DFT results

Q: What does r2SCAN+rVV10 give for Au(AsF6)F (P21/c)?
A: The net spin moment is 0.00 Bohr magnetons per atom.

Q: What does r²SCAN give for Ba13Ca2 (P-1)?
A: The net spin moment is 0.03 Bohr magnetons per atom.

Task: estimate the r2SCAN+U result for actinium nickel gallium oxide (Ac3NiGa2O9) (P-3m1).
Answer: net spin moment 0.07 Bohr magnetons per atom

Task: estimate the r²SCAN result for Cr3Pd7 (C2/m).
Answer: net spin moment 0.00 Bohr magnetons per atom

Task: estimate the r²SCAN result for ZrFe5Al7 (Imm2).
Answer: net spin moment 0.78 Bohr magnetons per atom

Q: What does r²SCAN give for LaHf2Co9 intermetallic (R-3m)?
A: The net spin moment is 0.97 Bohr magnetons per atom.

Q: What does r2SCAN+rVV10 give for NaCeTeSe (R3m)?
A: The net spin moment is 0.00 Bohr magnetons per atom.

Task: estimate the r²SCAN result for Ti4AgBi (Cmmm).
Answer: net spin moment 0.00 Bohr magnetons per atom

Q: What does r²SCAN give for lithium actinium plutonium oxide (Li2AcPuO6) (R-3)?
A: The net spin moment is 0.00 Bohr magnetons per atom.

Q: What does r2SCAN+rVV10 give for Cs2La2PaSe6 (C2/m)?
A: The net spin moment is 0.09 Bohr magnetons per atom.

Q: What does r²SCAN give for Nb6MnGa intermetallic (Pm-3)?
A: The net spin moment is 0.06 Bohr magnetons per atom.

Task: estimate the r2SCAN+rVV10 result for Ba2YbInSe5 (Cmc21).
Answer: net spin moment 0.00 Bohr magnetons per atom